Calculated properties

formula & symmetry & case & functional & remark & result \\
\hline
amorphous TiO2 with 4.1 OH per nm² & - & tricarbonyl(cycloheptatriene)molybdenum adsorbed, 1.46 nm² cell, gas at 10 Pa & transition-state theory on rev-vdW-DF2//r2SCAN+rVV10 & not checked against measurements; one patch of a glass that a learned potential made & lg θ_eq for molecular adsorption at 250 °C, with no reactions considered -6.9 \\
Ru & P63/mmc & - & PBEsol + non-self-consistent spin-orbit coupling on rescaled r2SCAN geometries & not checked against measurements & area-normalised bulk conductance in the ballistic limit ([2-1-10] direction, 300 K) 1.46 ×10¹⁵ S/m² \\
amorphous InGaZnO_x (In/Ga/Zn molar ratio 3/1/1) & - & O atom (bonded to 4 In; 2.93 Å from the defect) at interstitial H (charge -1; as a hydroxyl; nearest metals In at 2.7 Å, In at 2.8 Å, In at 2.9 Å, In at 3.0 Å and Zn at 3.1 Å) & r2SCAN & such values missed their lab check; a learned potential made the glass; metals trap two of the electrons, and in HSE06 such forms are almost never as stable as charge +1; includes a lasting rearrangement of the glass & C_Q (e²qQ/h) of ¹⁷O 2.57 MHz; EFG asymmetry parameter η 0.31 \\
bare Cu(111) versus hydroxylated monoclinic ZrO2(-111), with 4.5 bridging OH per nm² & - & initial uptake of HfCl4 after the inhibitor ethanol (100 Pa; a full layer wherever it stays), precursor at 10 Pa & transition-state theory on rev-vdW-DF2//r2SCAN+rVV10 (no better than guessing on published processes) & this method missed its lab check on sticking probabilities; first steps on ideal surfaces, not a film's selectivity; the limits are for a further step that takes 1 s or no time; this approach missed its lab check on selectivity; uptake on ZrO2 is rough & lower limit of log10 r_uptake(Cu(111)) − log10 r_uptake(ZrO2) at 150 °C -5.8; lower limit of log10 r_uptake(Cu(111)) − log10 r_uptake(ZrO2) at 250 °C -6.9; lower limit of log10 r_uptake(Cu(111)) − log10 r_uptake(ZrO2) at 350 °C -7.7; upper limit of log10(R_Cu(111)/R_ZrO2) for uptake at 150 °C 3.0; upper limit of log10(R_Cu(111)/R_ZrO2) for uptake at 250 °C 3.3; upper limit of log10(R_Cu(111)/R_ZrO2) for uptake at 350 °C 3.3 \\
amorphous InGaZnO_x (In/Ga/Zn molar ratio 2/1/1) & - & O atom (bonded to 2 In and 1 Ga; 2.83 Å from the defect) at an O vacancy (charge 0; the missing O was bonded to 1 In and 2 Ga; nearest metals In at 1.5 Å, Ga at 1.7 Å, Ga at 2.8 Å, Zn at 3.2 Å and Zn at 3.3 Å) & HSE06 on r2SCAN geometries & such values missed their lab check; a learned potential made the glass & C_Q (e²qQ/h) of ¹⁷O -4.11 MHz \\
bare W(110) & - & Ru atom (in C8H10O2Ru; bonded to 6 C, and to W of the surface) of the adsorbed product of the step Ru(dmbd)(CO)3 → Ru(dmbd)(CO)2* + CO* (dmbd = 2,3-dimethylbutadiene), coverage 0.88 per nm² & RPBE ΔSCF on r2SCAN+rVV10 geometries & not checked against measurements; the product may have lower forms; less sure for a transition metal in a compound & core-level Ru 3d5/2 binding-energy shift (relative to Ru bonded to 7 C in gaseous Ru(dmbd)(CO)3, after adding the adsorbate-free surface's work function) -2.59 eV \\
interstitial oxygen in amorphous InGaZnO4 quenched at 270 K/ps & - & at a site where it rests at charge 0 as a peroxide ion, with O bonded to In at 2.18 Å, In at 2.21 Å, and O bonded to In at 2.11 Å & DD-PBE0 & a learned potential made the glass; not checked against measurements, and a related check on crystals missed; a single hole may be bound too weakly; one site in one model & E_c − ε(1-/0) 0.65 eV; E_c − ε(2-/1-) 1.90 eV; ε(1-/0) − E_v 2.96 eV; ε(2-/1-) − E_v 1.71 eV \\
wurtzite AlN co-doped with Be (12.5% of cation sites) and Si (12.5% of cation sites) & - & zero stress, single Al36Be6Si6N48 SQS, monodomain state & r2SCAN & not checked against measurements & e33 1.18 C m⁻²; e31 -0.48 C m⁻²; e15 -0.23 C m⁻²; e31,f -0.80 C m⁻² \\
aq. reaction producing CH3COOH + Si(OH)(PH2)(SiH3)(OSiH3) from CH3C(O)OOH + Si(OH)(PH2)(SiH3)2 & - & 1 M in pure H2O, no dissociation, no explicit solvent waters & LC-ωPBE-D3(BJ)/SMD//B3LYP-D4 & checked against only a few measurements & Gibbs free energy of reaction at 25 °C -518.4 kJ/mol \\
amorphous ternary oxide containing indium and gallium in a mole ratio of 3 to 1 & - & O atom (neighbours In at 2.13 Å (which has 5 O), In at 2.16 Å (6 O), In at 2.22 Å (5 O), In at 2.31 Å (6 O)), undefected host, quenched structure no. 3 & LAK ΔSCF on r2SCAN geometries & not checked against measurements; a learned potential made the glass & O 1s BE shift vs. mean O BE of the defect-free film 0.33 eV \\
amorphous InGaZnO_x (In/Ga/Zn molar ratio 2/3/1) & - & O atom (bonded to 1 In, 2 Ga and 1 Zn; 2.56 Å from the defect) at an O vacancy (charge 0; the missing O was bonded to 1 In and 2 Ga; nearest metals Ga at 1.4 Å, Ga at 1.7 Å, In at 2.3 Å, Ga at 3.5 Å and Zn at 3.6 Å) & HSE06 on r2SCAN geometries & such values missed their lab check; a learned potential made the glass & C_Q (e²qQ/h) of ¹⁷O 2.87 MHz \\
gas-phase reaction ZnMe(OiPr) → ZnMe + OiPr & - & - & a collision-limit estimate on ωB97M(2)//PBE0-D3(BJ) & not checked against measurements & log10 of an upper bound on the high-pressure rate constant in s⁻¹ at 200 °C -23.8; log10 of an upper bound on the high-pressure rate constant in s⁻¹ at 300 °C -16.4; log10 of an upper bound on the high-pressure rate constant in s⁻¹ at 400 °C -11.2 \\
amorphous InGaZnO_x (In/Ga/Zn molar ratio 1/1/4) & - & Zn atom (bonded to 4 O; 3.68 Å from the defect) at an O vacancy holding one H (charge +1; as H on metal; the missing O was bonded to 1 Ga and 2 Zn; nearest metals Zn at 1.9 Å, Ga at 1.9 Å, Zn at 2.3 Å, Zn at 3.5 Å and In at 3.6 Å) & r2SCAN & not checked against measurements; a learned potential made the glass; without the cell's charged background, about 0.2 eV higher per unit of positive charge; with the core hole its sign may differ & ΔE_B(Zn 1s, initial state) with respect to the pristine-film Zn average -0.41 eV; initial-state ΔBE(Zn 1s) vs. the same atom without the defect 0.11 eV \\
HN(CH3)2 adsorbed on Al/Ir-terminated IrAl(110) & - & - & rev-vdW-DF2 & this method missed its lab check & adsorbate binding energy (negative = attractive) -1.19 eV; formation energy referenced to gas-phase CH4, NH3 and H2 0.70 eV \\
gaseous CdH & - & name: cadmium monohydride & ωB97M-V//ωB97X-D3(BJ) & - & contribution of cadmium 5s atomic orbitals to the molecular orbital that loses an electron on vertical ionization 50 %; contribution of hydrogen 1s atomic orbitals to the molecular orbital that loses an electron on vertical ionization 34 %; fraction of the vertically ionized orbital outside the occupied free-atom shells 15 %; hole-orbital RMS radius (vertical ionisation) 1.9 Å \\
F⁻-mediated aqueous Si–N bond hydrolysis in the Si(NHSiH3)2(OH)-NHSiH3 cluster model of SiN_x & - & explicit solvation by 3 further H2O, 1 mol dm⁻³ etchant, by an associative mechanism & LC-ωPBE-D3(BJ)/SMD//B3LYP-D4 & this method missed its lab check; ωB97M-V's Si-N barriers are far below those from measured etch rates & Δ‡G at 25 °C (greatest increase from the reactants or any preceding local minimum) 89.6 kJ/mol; log₁₀(k_TST/s⁻¹) per bond (25 °C, [etchant] = 1 M) -2.9 \\
zinc blende AlN with Zn on 25% of the cation sites and Zr on 25% of the cation sites & - & stress-free, one quasi-random Al24Zn12Zr12N48 cell & r2SCAN+rVV10 & - & cell volume divided by the number of cation sites 23.86 Å³ \\
wurtzite zinc monoxide & - & H in an interstitial position adjacent to a Li-for-Zn substitution (H_i–Li_Zn), charge 0, C3v symmetry, local vibrational mode: the 5th highest of 5, 2-fold degenerate, in a phonon gap & r2SCAN & its lab check passed, but had no case like this & change in harmonic wavenumber upon deuteration at the defect's H site -11.7 cm⁻¹; harmonic H/D frequency ratio with the defect's H replaced by D 1.037; change in harmonic vibrational wavenumber on substituting ⁶Li for ⁷Li in the defect 1.8 cm⁻¹ \\
pseudomorphic Au on Ir(110) & - & - & PBEsol & the same calculation in r2SCAN+rVV10 missed its lab check on wetting & energy change per atom on transferring metal from its unstrained bulk to monolayer 1 (negative when it wets) -0.66 eV; layer-resolved formation energy per atom, ML 2, relative to unstrained bulk metal -0.02 eV; layer-resolved formation energy per atom, ML 3, relative to unstrained bulk metal 0.00 eV; formation energy of the first monolayer per unit area, from the bulk metal and the bare substrate -1.02 J m-2; −E_ads per atom for the first monolayer, relative to free atoms (positive = bound) 4.40 eV; energy per atom to bury the first monolayer beneath the top substrate layer 1.79 eV \\
clean 2×1-reconstructed Si(001) surface with one Ga impurity just beneath the reaction site & - & reaction SiH4(g) → SiH3* + H* (dissociative adsorption) at the two atoms of one dimer (bare Si and bare Si), 2.36 nm² surface cell & transition-state theory on RPBE//r2SCAN+rVV10 & r2SCAN+rVV10 missed its lab check on barriers & lg(r/s⁻¹) per free surface site, gas → TS, 1 Torr, 400 °C -0.5; lg(r/s⁻¹) per free surface site, gas → TS, 1 Torr, 600 °C 0.3; lg(r/s⁻¹) per free surface site, gas → TS, 1 Torr, 800 °C 0.8; lg(r/s⁻¹) per free surface site, gas → TS, 1 Torr, 1000 °C 1.2 \\
formation of the OsI⁺/I⁻ ion pair in electron collisions with free OsI2 molecules & - & - & B2GP-PLYP-D3(BJ)//ωB97X-D3(BJ) & not checked against measurements & E_th (thermochemical, 0 K) 8.29 eV \\
AlH(N(CH3)2)2 adsorbed on the (110) surface of RhAl terminated by both Al and Rh & - & - & detailed balance with unit sticking on RPBE//rev-vdW-DF2 & the same calculation in rev-vdW-DF2 missed its lab check on binding energies & log10 of the thermal desorption rate constant k_des in s⁻¹ at 200 °C 0.4; log10 of the thermal desorption rate constant k_des in s⁻¹ at 300 °C 3.7; log10 of the thermal desorption rate constant k_des in s⁻¹ at 400 °C 6.0 \\
Ga2O3 with an amorphous structure & - & O atom (bonded to 3 Ga; 3.75 Å from the defect) at interstitial H (charge -1; as a hydroxyl; nearest metals Ga at 2.0 Å, Ga at 2.5 Å, Ga at 2.5 Å, Ga at 3.1 Å and Ga at 3.7 Å) & r2SCAN & such values missed their lab check; a learned potential made the glass; metals trap two of the electrons, and in HSE06 such forms are almost never as stable as charge +1 & C_Q (e²qQ/h) of ¹⁷O 6.11 MHz; EFG asymmetry parameter η 0.22 \\
F-terminated Si(111) with one F per top-layer Si atom & - & etch step (*Si)3Si• + BCl3(g) → (*Si)3SiCl + BCl2(g) (the dangling bond taking Cl from BCl3), 1.15 nm² surface cell & HSE06-D3(BJ)//r2SCAN+rVV10 & this method missed its lab check on barriers; semilocal DFT tends to lower or remove radicals' barriers & E_a from the adsorbed state 1.18 eV; transition-state energy relative to the separated reactants 0.83 eV; reverse activation energy from the adsorbed products 0.14 eV; overall barrier including desorption (largest rise from any state to a later one) 1.28 eV \\
a 2-atom Mo cluster on bare Si0.5Ge0.5(100), with buckled dimers (p(2×2)) & - & lowest form found, unreacted with the surface & PBEsol & the same calculation in r2SCAN+rVV10 missed its lab check; an atom lies within the surface; rests on an intact structure that is metastable against reacting with the surface & excess energy per atom relative to the bulk metal 1.71 eV; binding energy per atom relative to free atoms (positive = bound) 5.41 eV \\
InP (110) surface, bare before adsorption, with 5.4 × 10¹⁴ H atoms/cm² adsorbed & - & 1.47 nm² surface cell & r2SCAN+rVV10 & from a provisional projection & average ICOHP of the H-P bonds for added H coordinated to 1 P -6.39 eV; ⟨ICOBI⟩(H–P), added H, CN_P = 1 0.96 \\
hydroxylated α-Al2O3(0001), with 15.3 bridging OH per nm² & - & C atom (in C2H6AlO3; bonded to 3 H and Al) of the adsorbed product of the step O-AlMe2* + O3 → O-AlMe(CH2-OOOH)* (earlier: AlMe3 monomer binds at O-H and loses Me as CH4), coverage 0.73 per nm² & HSE06 ΔSCF on r2SCAN+rVV10 geometries & not checked against measurements; the product may have lower forms & C 1s CLS (reference: C bonded to 3 H and Al in TMAl gas) -2.03 eV \\
isolated neutral In–Cs diatomic system & - & spin treatment: unrestricted, state: lowest found & scalar-relativistic r2SCAN & - & 2M_S at R = 1 Å 2; 2M_S at R = 1.1 Å 2; 2M_S at R = 1.2 Å 2; 2M_S at R = 1.3 Å 2; 2M_S at R = 1.4 Å 2; 2M_S at R = 1.5 Å 2 \\
the third intermediate in the aqueous cleavage of the Si-O bond of Si(OH)F2-OSiH3 (a cluster model of SiO2) by HF2⁻ & - & 6 further explicit waters, etchant at 1 mol/L, associative path; at this point: adduct & ωB97M-V/SMD//B3LYP-D4 & - & Wiberg bond index (WBI) for the Si-O bond to the departing group 0.38; intrinsic atomic orbital partial charge on the central silicon atom 1.96 e; net atomic charge of the leaving O from IAO population analysis -0.85 e \\
amorphous SiO2 surface bearing 4.1 OH groups per nm² & - & reaction [C2H3O2]* + Ru(dmpd)2 → dmpd* + [C2H3O2]Ru(dmpd) (Ru(dmpd)2 = bis(2,4-dimethylpentadienyl)ruthenium) at a full inhibitor layer of acetic acid (bound by AcOH + OH* → C2H3O2* + H2O; 3.4 per nm²), less one molecule per cell,, 1.45 nm² supercell & r2SCAN+rVV10 & not checked against measurements; a spectator ligand has slipped on or left its metal; one patch of a glass that a learned potential made; the slab has a lower form & ΔE_r for forming the adsorbed products from the non-interacting reactants 0.64 eV \\
reactant-side complex (gas-phase oxidative addition, W(CO)5 + CH3OH → WH(CH3O)(CO)5) & - & multiplicity = 1 & r2SCAN-D4//ωB97X-D3(BJ) & not checked against measurements & enthalpy change from the free reactants at 298 K -102.2 kJ/mol \\
dissociation of adsorbed RuO3(OH) into adsorbed RuO3 and adsorbed OH on the Ru/Si-terminated (110) surface of CsCl-type RuSi & - & - & RPBE//rev-vdW-DF2 & the surface itself rearranges; only an estimate, as no saddle converged; a reactant or product has no intact minimum & forward activation barrier from the adsorbed reactant 0.89 eV \\